{"formula": "tetragonal Zr2TiSe2", "sg": "I4/mmm", "xc": "r2SCAN+rVV10", "formation energy [eV per atom]": -1.19}
{"formula": "enargite-type copper thiophosphate", "xc": "hybrid DFT (HSE06)", "calculated band gap [eV]": 2.24}
{"formula": "monoclinic KS9", "sg": "P2_1", "xc": "r2SCAN+rVV10", "volume [Å³ per atom]": 27.8}
{"formula": "orthorhombic MgNiSiO4", "sg": "Imma", "xc": "hybrid DFT (HSE06)", "formation energy [eV per atom]": -2.49}
{"formula": "(1 0 2)-oriented triclinic MoAs2S surface", "sg": "P-1", "xc": "DFT (r2SCAN)", "surface energy [J/m²]": 0.49}
{"formula": "CsMg2RhSb3O11(OH)", "sg": "P-1", "case": "face: (0 0 1)", "xc": "a learned potential, on slabs that it relaxed and DFT didn't", "mean surface energy of the equilibrium shape, from slabs that a learned potential relaxed and DFT didn't [J/m²]": 1.03, "share of the equilibrium shape on its main form of face, from slabs that a learned potential relaxed and DFT didn't [%]": 29, "flatness of the equilibrium shape, from slabs that a learned potential relaxed and DFT didn't": 1.06, "elongation of the equilibrium shape, from slabs that a learned potential relaxed and DFT didn't": 1.72, "sphericity of the equilibrium shape, from slabs that a learned potential relaxed and DFT didn't": 0.87, "share of the equilibrium shape on {001}, from slabs that a learned potential relaxed and DFT didn't [%]": 0.00}
{"formula": "VRe4B3", "sg": "I4/mcm", "case": "(213) surface", "xc": "DFT (r2SCAN)", "work function [eV]": 4.77}
{"formula": "orthorhombic CsLa2Ti6Bi10", "sg": "Fmmm", "xc": "r2SCAN+rVV10", "remark": "the magnetic order is undecided", "largest atomic moment [μB]": 0.07, "magnetisation [T]": 0.01, "size of the spin polarisation at Fermi level [%]": 5, "lead of parallel spins over the best other order [meV per magnetic atom]": 2}
{"formula": "monoclinic BaSr2Mn2O6(SeO3)", "sg": "P2_1", "xc": "DFT (r2SCAN)", "density [g/cm³]": 5.04, "energy above competing phases [meV/atom]": 105, "cohesive energy [eV/atom]": 5.02}
{"formula": "orthorhombic lanthanum dicyanamide", "sg": "Cmcm", "xc": "DFT (r2SCAN)", "formation energy [eV per atom]": -0.04}
{"formula": "tetragonal VOsIrZn", "sg": "P4/nmm", "xc": "DFT (r2SCAN)", "formation energy [eV per atom]": -0.36}
{"formula": "Fe2Pd5", "sg": "C2/c", "case": "(11-3) surface", "xc": "DFT (r2SCAN)", "surface energy [J/m²]": 1.67}